| Crystal | Space group | System | lab value | Functional | Result |
|---|---|---|---|---|---|
| Al2NiO6Ti | R3 | - | - | r²SCAN+U | density 4.59 g/cm³ |
| gamma-Ge3N4 | Fd-3m | - | density = 6.57 g/cm³ (γ, spinel) | DFT (r2SCAN) | density 6.56 g/cm³; energy above competing phases 108 meV/atom; cohesive energy 4.46 eV/atom |
| MoOS3Sr2 | Cmcm | - | - | DFT (r2SCAN) | density 4.34 g/cm³; cohesive energy 4.91 eV/atom |
| Ag2O3Sr2 | Cc | - | - | DFT (r2SCAN) | density 5.46 g/cm³; energy above competing phases 133 meV/atom; cohesive energy 4.23 eV/atom |
| elemental gallium | R-3m | treated as non-magnetic | Ga (Cmce): cohesive energy = 2.87 eV per atom (heat of atomization); Ga (complex, Cmce): density = 5.91 g/cm³ (298 K) | DFT (r2SCAN) | density 6.05 g/cm³; cohesive energy 2.76 eV/atom; states at Fermi level 0.357 per eV per atom |
| FeMoSi | Cmcm | - | - | DFT (r2SCAN) | density 8.05 g/cm³; energy above competing phases -10 meV/atom; cohesive energy 5.32 eV/atom; states at Fermi level 0.49 per eV per atom |
| Ga3Mg4Mn3 | Pmna | - | - | DFT (r2SCAN) | density 4.43 g/cm³; energy above competing phases -3 meV/atom; cohesive energy 2.68 eV/atom; states at Fermi level 0.44 per eV per atom |
| SiTi3 | P4_2/n | - | - | DFT (r2SCAN) | density 4.35 g/cm³; energy above competing phases 8 meV/atom; cohesive energy 5.21 eV/atom; states at Fermi level 0.69 per eV per atom |
| O6Rh3Sc | Pc | - | - | DFT (r2SCAN) | density 6.88 g/cm³; energy above competing phases 23 meV/atom; cohesive energy 5.35 eV/atom |
| CaSi2Sr4 | C2/c | - | - | DFT (r2SCAN) | density 2.95 g/cm³; energy above competing phases 60 meV/atom; cohesive energy 3.03 eV/atom; states at Fermi level 0.11 per eV per atom |
| Ba2IrNiO6 | R-3m | - | - | DFT (r2SCAN) | density 7.62 g/cm³; energy above competing phases 15 meV/atom; cohesive energy 5.20 eV/atom |
| BaMoSe6Sr2 | Pca2_1 | - | - | DFT (r2SCAN) | density 5.00 g/cm³; energy above competing phases 52 meV/atom; cohesive energy 4.25 eV/atom |
| Fe2O5Pb2 | Ima2 | - | Fe2O5Pb2 (tetragonal): density = 8180 kg/m³, or 8.18 g/cm³ | r²SCAN+U | density 7.83 g/cm³ |
| iron monoboride | Cmcm | - | FeB (Pnma): density = 6.71 g/cm³ (X-ray density) | DFT (r2SCAN) | density 6.87 g/cm³; energy above competing phases -51 meV/atom; cohesive energy 5.69 eV/atom; states at Fermi level 0.46 per eV per atom |
| BaY2MnHPO2F2 | P63mc | - | - | DFT (r2SCAN) | density 4.84 g/cm³; cohesive energy 5.45 eV/atom |
| Co2MnSi2 | R-3m | treated as non-magnetic | - | DFT (r2SCAN) | density 7.24 g/cm³; cohesive energy 4.52 eV/atom; states at Fermi level 0.925 per eV per atom |